At the PET-OMat-S (machine-learned potential) level, InCuTiMg (space group P4mm) shows a ΔE$_{f}$ of -0.1 eV atom⁻¹. According to DFT-PBEsol, AlGaInScAs$_{4}$ (space group Pm) has a ΔE$_{f}$ of -0.4 eV atom⁻¹. According to MACE-MPA-0 (machine-learned potential), CaSb (space group P63/mmc) has a ΔE$_{f}$ of -0.9 eV atom⁻¹. According to PET-OMat-S (machine-learned potential), Rb$_{5}$Cl$_{4}$I (space group I4/mmm) has a ΔE$_{f}$ of -2.0 eV atom⁻¹. According to N12, FeNiGe (space group P63/mmc) (remark: not the ground state; doubtful: it includes the strain energy of another functional's geometry) has a ΔE$_{f}$ of -0.3 eV atom⁻¹. According to r2SCAN+rVV10, CrMnSe4 (space group P2/m) has a ΔE$_{f}$ of -0.7 eV atom⁻¹. According to DFT-PBEsol, CsI2 (space group C2/m) has a ΔE$_{f}$ of -1.3 eV atom⁻¹. At the DFT-HSE06 level, Ru$_{2}$CuNi$_{2}$Co$_{2}$ (space group Pm) (remark: doubtful: it includes the strain energy of another functional's geometry) shows a ΔE$_{f}$ of 0.1 eV atom⁻¹. According to r2SCAN+SOC, A15 V$_{3}$Si has a ΔE$_{f}$ of -0.5 eV atom⁻¹. In experiments on it, the formation enthalpy is -154.9 kJ/mol, or -0.4014 eV/atom (cubic). At the PET-OMat-S (machine-learned potential) level, CuPd$_{3}$Fe (space group Cmcm) shows a ΔE$_{f}$ of -0.1 eV atom⁻¹. According to vdW-DF3-opt2, LaAsTe (space group Pnma) (remark: doubtful: it includes the strain energy of another functional's geometry) has a ΔE$_{f}$ of -1.3 eV atom⁻¹. At the r2SCAN+D3(BJ) level, Mo$_{2}$Zn$_{3}$O$_{9}$ (space group P2$_{1}$/m) shows a ΔE$_{f}$ of -1.9 eV atom⁻¹. According to PET-OMAD-S (machine-learned potential), Rh$_{5}$IrWV (space group Amm2) has a ΔE$_{f}$ of -0.4 eV atom⁻¹. According to DFT (LDA), Zn$_{10}$PdNi (space group Imm2) (remark: doubtful: it includes the strain energy of another functional's geometry) has a ΔE$_{f}$ of -0.2 eV atom⁻¹. According to optB88-vdW, a sheet of TiHfTe$_{4}$ (space group P2/m) (layer number N = 1) has a ΔE$_{f}$ of -0.7 eV atom⁻¹. According to rSCAN, Ga$_{3}$PAs$_{2}$ (space group Cc) (remark: doubtful: it includes the strain energy of another functional's geometry) has a ΔE$_{f}$ of -0.5 eV atom⁻¹. According to DFT-PBEsol, KNa$_{3}$Ag$_{2}$SbBi (space group Pm) has a ΔE$_{f}$ of -0.3 eV atom⁻¹. At the DFT (LDA) level, Rb6TaNbSe6Te2 (space group Cm) (remark: doubtful: it includes the strain energy of another functional's geometry) shows a ΔE$_{f}$ of -1.1 eV atom⁻¹. According to DFT-r2SCAN, TiIr2 (space group Fd-3m) has a ΔE$_{f}$ of -0.4 eV atom⁻¹. According to r2SCAN-L, BiInMnZr$_{6}$ (space group P$\bar{6}$) has a ΔE$_{f}$ of -0.2 eV atom⁻¹. At the DFT-PBEsol level, HgMgSe$_{2}$ (space group Pmn2$_{1}$) shows a ΔE$_{f}$ of -0.7 eV atom⁻¹. According to BEEF-vdW, Sn6S2SeTe3 (space group C2/m) (remark: doubtful: it includes the strain energy of another functional's geometry) has a ΔE$_{f}$ of -0.4 eV atom⁻¹. At the DFT-PBEsol level, InV$_{5}$C$_{2}$ (space group Immm) shows a ΔE$_{f}$ of -0.3 eV atom⁻¹. At the DFT-HSE06 level, Mg4Zn4S3O2SeTe2 (space group Pmm2) (remark: doubtful: it includes the strain energy of another functional's geometry) shows a ΔE$_{f}$ of -1.1 eV atom⁻¹.